DFT results

When a (010)-oriented surface of Ca$_3$SrZn (Cm) (8.2 Å film) is calculated with PBEsol, the work function is 2.8 eV.
We ran BEEF-vdW on ordered W$_{0.5}$Mo$_{0.5}$Si$_2$C$_3$ (P3m1) and found that its density of states within about 0.4 eV of the Fermi level is 0.320 states/eV per atom.
We ran r²SCAN on a neutral Sr monovacancy in strontium tellurate (SrTeO$_4$) (I4$_1$/a) (24-atom cell) and found that its mean outward shift of the defect site's first shell of neighbours is 0.239 Å and its largest shift of a host atom is 0.682 Å.
When Re substituting for Mo (14-fold site) in Ta2Mo3 (I4/mmm) (1 in 15) is calculated with PBEsol, the density of states within about 0.4 eV of the Fermi level is 0.505 states/eV per atom.
We ran PBEsol on As$_4$BeCdSn$_2$ (I$\bar{4}$) and found that its bulk modulus is 60 GPa.
When Cl$_3$Cu$_3$H$_6$O$_6$Y (P$\bar{3}$m1) is calculated with HSE06 (remark: not the ground state; doubtful), the computed widest gap near the Fermi level is 3.700 eV.
We ran PBEsol on a (010)-oriented surface of Co$_2$MoSi$_3$Ti$_3$ (Amm2) (5.4 Å film) and found that its density of states within about 0.2 eV of the Fermi level is 0.870 states/eV per atom, its spin polarisation near the Fermi level is -12.49 % and its largest spin moment on one atom is 0.478 μB.
We ran r²SCAN on AgCuNiSn (P2$_1$/m) and found that its density of states within about 0.4 eV of the Fermi level is 0.369 states/eV per atom.
We ran SevenNet-0 (machine-learned potential) on LaOPb (P4/nmm) and found that its bulk modulus is 51 GPa.
When a sheet of InGaSe2 (P3m1) (2 layers) is calculated with vdW-DF-cx, the electron affinity is 4.7 eV.
When InAlNSb (P3m1) is calculated with PET-OMAD-S (machine-learned potential) (remark: without LO-TO splitting), the highest zone-center phonon frequency is 657 cm⁻¹.
We ran r²SCAN+SOC on a neutral Cu monovacancy in Au$_2$CuZn$_4$ (R$\bar{3}$m) (28-atom cell) (remark: doubtful) and found that its density of states within about 0.4 eV of the Fermi level is 0.251 states/eV per atom.
We ran HISS on Au$_3$Ba$_4$ (P$\bar{1}$) and found that its density of states within about 0.2 eV of the Fermi level is 0.589 states/eV per atom.
When the (110) surface of NiAu4Zn3 (P4/mmm) (11.1 Å film) is calculated with r²SCAN, the mean distance to the nearest neighbour is 2.652 Å, the distance between the film's outermost nuclei is 9.186 Å and the shortest distance between two atoms is 2.562 Å.
When a Pd dopant on a Cu site in stannite copper cadmium tin selenide (I$\bar{4}$2m) (1 in 8) is calculated with r²SCAN, the lattice constant a is 5.844 Å, the lattice constant c is 11.59 Å, the mean distance from the doped site to its 4 nearest neighbours is 2.501 Å and the change in volume per atom is 0.771 %.
When TaCoCuAl (P4mm) is calculated with PBEsol, the elastic constant C13 is 148.3 GPa, the elastic constant C33 is 257.4 GPa, the elastic constant C44 is 132.2 GPa, the Poisson's ratio (Hill average) is 0.300, the longitudinal speed of sound in a polycrystal is 5.371 km/s and the transverse speed of sound in a polycrystal is 2.869 km/s.
We ran PBEsol+SOC on the neutral Cs self-interstitial in AlCsF$_6$Hg (P312) (27-atom cell) (remark: doubtful: the run may have ended in a false, metastable or unconverged electronic or spin state) and found that its net spin moment of the cell is 0.006 μB and its largest spin moment on one atom is 0.013 μB.
We ran HSE06 on HfNb5B4 (P4/m) and found that its volume is 13 Å³ per atom.
When YPd5Al (P4/mmm) is calculated with r²SCAN, the lattice constant a is 4.082 Å and the lattice constant c is 7.044 Å.
When the (010) surface of PbCd2Se3 (C2/c) (12.3 Å film) is calculated with HSE12, the computed smallest direct gap is 1.926 eV.
We ran N12 on a (10$\bar{1}$0)-oriented surface of Au$_3$Ca$_4$Rh (R$\bar{3}$m) (7.2 Å film) and found that its computed band gap is 0.0 eV.
When ordered CdS$_{0.5}$Te$_{0.25}$Se$_{0.25}$ (I$\bar{4}$) is calculated with HSE06, the shear modulus (Hill average) is 16.89 GPa, the Young's modulus (Hill average) is 45.70 GPa, the energy of mixing from Cd2SSe and Cd2STe in the I-42d structure is 4.739 meV/atom, the Poisson's ratio (Hill average) is 0.353, the longitudinal speed of sound in a polycrystal is 3.768 km/s and the transverse speed of sound in a polycrystal is 1.798 km/s.
When the (10-11) surface of Ga2Al3 (R-3m) (10.0 Å film) is calculated with HISS, the computed band gap is 0.0 eV.
We ran BEEF-vdW on a Sr dopant on a Ba site in BaCF$_2$MnO$_3$ (P6$_3$/m) (1 in 6) (remark: doubtful: it includes the strain energy of another functional's geometry) and found that its substitution energy is 0.5 eV.